{"compound": "Ru(cyclo[CCHCHCHCH])(CH3)(CO)2/Ru(0001)", "method": "rev-vdW-DF2", "shortest ruthenium-ruthenium bond from adsorbate to surface [Å]": 2.52, "shortest C–Ru bond length between adsorbate and surface [Å]": 2.02, "largest Ru-C bond length inside the adsorbate [Å]": 2.07, "largest C-C bond length inside the adsorbate [Å]": 1.49, "Ru-O bond length of the adsorbed species [Å]": 2.22, "largest C-O bond length inside the adsorbate [Å]": 1.25}
{"compound": "Si2Cl6 on O-precovered Mo(110) (half monolayer, threefold hollows, 2×1 periodicity)", "system": "coverage 0.89 per nm², reacted: split into Si2Cl4 (on O) and 2 × Cl (on Mo), 2 Si-Cl bonds opened", "method": "r2SCAN+rVV10", "remark": "not checked against measurements; other products may be lower", "energy of reactive adsorption from the gas phase, negative for exothermic adsorption [eV]": -3.41}
{"compound": "solid Pd(C10H5F7NO)2 (C10H5F7NO has SMILES [O-]C(=Cc1ccccn1)C(F)(F)C(F)(F)C(F)(F)F)", "system": "P21/c molecular crystal with 2 formula units in the primitive unit cell", "method": "PBE0-D4//rev-vdW-DF2", "remark": "the same calculation in rev-vdW-DF2 missed its lab check on differences between like compounds", "static-lattice sublimation energy [kJ/mol]": 150.5, "heat of sublimation at 298 K (approximated as static energy − 2RT) [kJ/mol]": 145.5, "D4 London dispersion contribution to the sublimation energy (no vibrations) [kJ/mol]": 171.7}
{"compound": "O at the coincidence interface of Mo(110) with O-terminated α-quartz SiO2(0001)", "system": "most stable site, one solute atom per 1.19 nm², matched at 17:6 surface cells, rotated by 4.7°, SiO2 strained by -0.9% and -4.3%", "method": "r2SCAN", "remark": "an idealized interface, with no sites tried inside the SiO2; the partner has distorted", "nearest Mo neighbor distance of the O solute [Å]": 2.01, "distance from the O solute to the nearest O atom [Å]": 2.66, "QTAIM charge of the O solute [e]": -1.08, "Voronoi volume V_V of solute O [Å³]": 14.2}
{"compound": "a-Ga2O3", "system": "O atom (bonded to 3 Ga; 2.68 Å from the defect) at interstitial H (charge -1; as a hydroxyl; nearest metals Ga at 2.5 Å, Ga at 2.5 Å, Ga at 2.6 Å, Ga at 2.7 Å and Ga at 2.7 Å)", "method": "HSE06 on r2SCAN geometries", "remark": "such values missed their lab check; a learned potential made the glass; metals trap two of the electrons, and in HSE06 such forms are almost never as stable as charge +1; includes a lasting rearrangement of the glass", "¹⁷O C_Q [MHz]": 5.57}
{"compound": "first transition state in the aqueous cleavage of the Al-N bond of Al(OH)2(H2O)-NHAl(OH)2(H2O) (a cluster model of AlN) by two HF", "system": "3 further explicit waters, etchant at 1 mol/L, its parts already together, a path on which the metal first binds the new group; at this point: Al-F forms and H transfer", "method": "ωB97M-V/SMD//B3LYP-D4", "bond order (Wiberg) of the Al–N linkage to the departing fragment": 0.46, "q_IAO(central Al) [e]": 1.53, "IAO partial charge of the leaving nitrogen atom [e]": -1.06, "WBI(Al–F, forming)": 0.14}
{"compound": "clean (001) surface of silicon with 2×1 periodicity", "system": "reaction Si3H8(g) → SiH(SiH3)2* + H* (dissociative adsorption) at neighbouring atoms of two dimers in one row (bare Si and bare Si), slab model with a 2.36 nm² lateral cell", "method": "HSE06-D3(BJ)//r2SCAN+rVV10", "remark": "not checked against measurements; a state with two lone dangling bonds may have a lower, spin-polarized form", "reaction energy relative to the separated reactants [eV]": -2.71}
{"compound": "Σ5 (310) symmetric tilt grain boundary about the [001] axis in L12 Al3Sc, with Cu substituting for Al", "system": "areal solute density 0.95 atoms/nm²", "method": "r2SCAN", "remark": "not checked against measurements", "minimum E_seg with respect to an equivalent bulk Al3Sc site (negative if bound) [eV]": -0.71}
{"compound": "polar orthorhombic Hf0.5Zr0.5O2 (space group 29) with cation-site Gd at 6.25% and compensating O vacancies on 1.56% of the O sublattice", "system": "ε_biax = -2%, (001) film, one Hf15Zr15Gd2O63 SQS, monodomain, axes: 1 long, 3 along P (P = 0 in fluorite)", "method": "r2SCAN", "remark": "not checked against measurements", "effective d33 of a film clamped by its substrate, along the film normal [pm/V]": -2.03}
{"compound": "solid Hf(C8H13O3)4 (C8H13O3 has SMILES CC([O-])=CC(=O)OC(C)(C)C)", "system": "hypothetical molecular crystal isostructural with its zirconium counterpart, space group I41/a, 2 formula units per primitive cell", "method": "rev-vdW-DF2", "density ρ [g cm⁻³]": 1.506, "lattice constant a [Å]": 18.320, "lattice constant c [Å]": 10.609, "lowest zone-center optical phonon frequency [cm-1]": 23}
{"compound": "amorphous SiO2 with 4.1 OH per nm²", "system": "reaction O-[C3H9Si]* + SiH2(NEt2)2 → O-SiH2(NEt2)* + [C3H9Si]NEt2 (SiH2(NEt2)2 = bis(diethylamino)silane) at a full inhibitor layer of (dimethylamino)trimethylsilane (bound by SiMe3(NMe2) + H* → SiC3H9* + C2H7N; 2.8 per nm²), less one molecule per cell,, 1.45 nm² cell", "method": "optB88-vdW//r2SCAN+rVV10", "remark": "not checked against measurements; one patch of a glass that a learned potential made; the slab has a lower form", "reaction energy with the products still adsorbed, referenced to the separated reactants [eV]": 0.04, "net reaction energy with reactants and products at infinite separation [eV]": 0.08}
{"compound": "CH2NH2* → CH2* + NH2* on the Si-terminated C49-TiSi2(021) surface (a < c < b)", "method": "harmonic transition-state theory on optB88-vdW//rev-vdW-DF2", "remark": "the same calculation in rev-vdW-DF2 missed its lab check on barriers", "log10 of the rate constant of the forward reaction in s⁻¹ at 200 °C": -1.7, "log10 of the rate constant of the forward reaction in s⁻¹ at 300 °C": 0.9, "log10 of the rate constant of the forward reaction in s⁻¹ at 400 °C": 2.8, "log10 of the reverse rate constant in s⁻¹ at 300 °C, per site at unit coverages": -7.5}
{"compound": "Al atom adsorbed on Al-terminated D022-Al3Nb(001)", "system": "bulk-terminated, minimum-surface-energy termination", "method": "RPBE", "remark": "the same calculation in r2SCAN missed its lab check on pure metals' adatoms; this ideal face wouldn't be stable in equilibrium", "migration energy barrier [eV]": 0.67, "migration barrier counted from the lowest metastable state on its path [eV]": 0.56}
{"compound": "reaction Al(acac)(CH3)* → Al(acac)* + CH3* on Al-terminated θ-CuAl2(001)", "system": "acac: acetylacetonate", "method": "harmonic transition-state theory on rev-vdW-DF2", "remark": "this method missed its lab check on barriers; the surface itself rearranges", "log10 of the reverse rate constant in s⁻¹ at 300 °C, per site at unit coverages": 7.7}
{"compound": "surface reaction MoO(ads) → Mo(ads) + O(ads) on Si-terminated Mo3Si(110)", "method": "harmonic transition-state theory on optB88-vdW//rev-vdW-DF2", "remark": "the same calculation in rev-vdW-DF2 missed its lab check on barriers; the saddle has no imaginary mode on a rigid slab", "log10 of the rate constant of the forward reaction in s⁻¹ at 200 °C": 3.2, "log10 of the rate constant of the forward reaction in s⁻¹ at 300 °C": 4.9, "log10 of the rate constant of the forward reaction in s⁻¹ at 400 °C": 6.1, "log10 of the reverse rate constant in s⁻¹ at 300 °C, per site at unit coverages": 10.2}
{"compound": "hydroxyl-covered α-Al2O3(0001) surface bearing 15.3 bridging OH groups nm⁻²", "system": "reaction O-H* + Si(OEt)4 → O-Si(OEt)3* + EtOH (first ligand exchange), slab model with a 1.37 nm² lateral cell", "method": "RPBE//r2SCAN+rVV10", "remark": "r2SCAN+rVV10 missed its lab check on barriers; a lower path may exist; the saddle covers only part of the step", "barrier height referenced to the adsorbed state [eV]": 1.49, "ΔE‡ measured from the infinitely separated reactants [eV]": 1.85, "reverse barrier height with respect to the products in their adsorbed state [eV]": 1.31, "overall activation energy, largest rise from any state to a later one, with desorption included [eV]": 2.02}
{"compound": "gaseous Si(OH)2(OMe)", "system": "name: dihydroxo(methoxo)silicon", "method": "ωB97X-D3(BJ)", "Si partial atomic charge (Hirshfeld) [e]": 0.41, "Hirshfeld charge on each OH ligand [e]": -0.14, "net Hirshfeld charge on the methoxide ligand [e]": -0.14, "Hirshfeld ρ_s(Si)": 0.70, "Hirshfeld spin per OH ligand": 0.10, "Hirshfeld spin pop. on OMe": 0.10}
{"compound": "c-BN", "system": "B monovacancy (V_{B}), charge -2, spin 1/2, about C3v symmetry, nucleus: B with 4 N at 1.56 to 1.57 Å, 2.86 Å from the atom with the most spin, mean of 3 alike", "method": "DD-PBE0 on HSE06 geometries", "isotropic ¹¹B hyperfine coupling constant [MHz]": -2.09, "A_dip(¹¹B) (A∥ = A_iso + 2A_dip) [MHz]": 0.78, "boron-11 quadrupole coupling constant (QCC) [MHz]": 0.08, "net spin within the atom's Voronoi cell [electrons]": -0.002}
{"compound": "CrB-type ZrSi", "system": "(010) surface orientation, [001] transport direction, no grain boundaries, purely diffuse surface scattering", "method": "r2SCAN + a Boltzmann size-effect model", "remark": "not checked against measurements; its bulk resistivity comes from a calculation that missed its lab check", "295 K resistivity of a 5 nm-thick film [micro-ohm cm]": 21.7, "295 K resistivity of a 10 nm-thick film [micro-ohm cm]": 16.8, "295 K resistivity of a 20 nm-thick film [micro-ohm cm]": 14.0}
{"compound": "amorphous InGaZnO4", "system": "Zn atom (bonded to 4 O; 3.79 Å from the defect) at interstitial H (charge +1; as a hydroxyl; nearest metals Zn at 2.4 Å, Zn at 2.5 Å, Zn at 2.5 Å, In at 2.7 Å and Ga at 2.9 Å)", "method": "LAK on r2SCAN geometries", "remark": "such values missed their lab check; a learned potential made the glass; the sign means little, as η is near 1", "electric quadrupole interaction constant C_Q(⁶⁷Zn) [MHz]": 24.4}
{"compound": "gaseous SiCl2(NEt2)⁺", "system": "cation of: dichloro(diethylamido)silicon", "method": "ωB97M-V//ωB97X-D3(BJ)", "multiplicity of the electronic ground state": 1}
{"compound": "amorphous In-Ga-Zn oxide (In:Ga:Zn = 10:1:1)", "system": "Zn atom (bonded to 4 O; to 5 O without the defect; 2.13 Å from the defect) at an O vacancy (charge 0; the missing O was bonded to 2 In and 1 Zn; nearest metals In at 1.7 Å, In at 1.9 Å, Zn at 2.1 Å, In at 3.4 Å and In at 3.5 Å)", "method": "r2SCAN", "remark": "such values missed their lab check; a learned potential made the glass; it may ionize in a larger cell", "electric quadrupole interaction constant C_Q(⁶⁷Zn) [MHz]": 19.1, "electric-field-gradient (EFG) asymmetry η": 0.80}
{"compound": "GaAs", "space_group": "F-43m", "system": "under (110)[1-10] shear, all other stress components relaxed", "method": "r2SCAN", "normal strain ε_n across the shear plane at γ = 1.4% [%]": 0.0, "normal strain ε_n across the shear plane at γ = 3.5% [%]": -0.1, "normal strain ε_n across the shear plane at γ = 7% [%]": -0.2, "normal strain ε_n across the shear plane at γ = 10.5% [%]": -0.5, "normal strain ε_n across the shear plane at γ = 14% [%]": -1.0, "normal strain ε_n across the shear plane at γ = 17.5% [%]": -1.5}
{"compound": "clean (001) surface of silicon with 2×1 periodicity", "system": "reaction GeH4(g) → GeH3* + H* (dissociative adsorption; GeH3 goes to the Si atom and H to the As atom) at the two atoms of one dimer (bare Si and bare As), slab model with a 2.36 nm² lateral cell", "method": "transition-state theory on r2SCAN+rVV10", "remark": "this method missed its lab check on barriers; a lower path may exist", "log10 of the gas-surface reaction rate in s⁻¹ per free site at a reactant gas pressure of 1 Torr and 400 °C": -2.3, "log10 of the gas-surface reaction rate in s⁻¹ per free site at a reactant gas pressure of 1 Torr and 600 °C": -0.9, "log10 of the gas-surface reaction rate in s⁻¹ per free site at a reactant gas pressure of 1 Torr and 800 °C": 0.0, "log10 of the gas-surface reaction rate in s⁻¹ per free site at a reactant gas pressure of 1 Torr and 1000 °C": 0.6}